clean Si(001)-(2×1) under +1.5% biaxial strain, reaction AsH3(g) → AsH2* + H* (dissociative adsorption) at the two atoms of one dimer (bare Si and bare Si), 2.44 nm² cell by rev-vdW-DF2//r²SCAN+rVV10 (remark: not checked against measurements) -> adsorption energy before reaction (negative if bound) -0.86 eV, reaction energy (from the separated reactants to the product) -2.32 eV
α-cristobalite SiO2(101) surface with 4.9 single silanols/nm², etch step (*O)3Ge(OH) + HF(g) → (*O)3GeF + H2O(g) (HF replacing OH; Ge in place of the reacting Si atom), 1.63 nm² cell by HSE06-D3(BJ)//r²SCAN+rVV10 with a CCSD(T) cluster correction (remark: not checked against measurements) -> adsorption energy before reaction (negative if bound) -0.57 eV, reaction energy (from the separated reactants to the separated products) -0.09 eV, reaction energy (from the separated reactants to the adsorbed products, before desorption) -0.76 eV, desorption energy of the gaseous product 0.66 eV